crystal; space group; case; theory; remark; a_iso(¹¹⁹Sn) [MHz]; axial component b of the tin-119 hyperfine tensor (A∥ = A_iso + 2b) [MHz]
rutile SnO2; P42/mnm; Ga on Sn's site, charge +1, spin 1, about C2v symmetry, nucleus: Sn with 6 O at 2.02 to 2.19 Å, 2.19 Å from the atom with the most spin, mean of 2 alike; PBEsol on HSE06 geometries; "not a gapped ground state in this method; the isotropic part lacks core polarization"; 81.7; 2.36
wurtzite ZnO; P63mc; Sn on Zn's site next to a vacancy of Zn, charge +2, spin 1, about Cs symmetry, nucleus: Sn with 5 O at 1.93 to 2.33 Å, part of the defect, 4.42 Å from the atom with the most spin; DD-PBE0 on HSE06 geometries; the isotropic part lacks core polarization; 6.40; -0.21
low quartz (silicon dioxide); -; Sn_Si-O_i associate, charge +1, spin 1/2, about C1 symmetry, nucleus: Sn with 5 O at 1.88 to 2.24 Å, part of the defect, 2.2 Å from the atom with the most spin; PBEsol on HSE06 geometries; the isotropic part lacks core polarization; 85.2; 2.46
silicon-I; -; Sn_Si-H_i associate, charge 0, spin 1/2, about C3v symmetry, nucleus: Sn with 4 Si at 2.55 to 2.83 Å, part of the defect and with the most spin; HSE06; "this charge is never the stable one; sensitive to the k-mesh; the isotropic part lacks core polarization"; -1586; -289
monoclinic IGZO (InGaZnO4); P2/m; Sn_Ga-V_Ga associate, Ga and Zn ordered in rows, charge -1, spin 1/2, about C1 symmetry, nucleus: Sn with 5 O at 1.94 to 2.06 Å, part of the defect, 4.01 Å from the atom with the most spin; r2SCAN on HSE06 geometries; "this charge is never the stable one; the isotropic part lacks core polarization"; 8.79; 0.43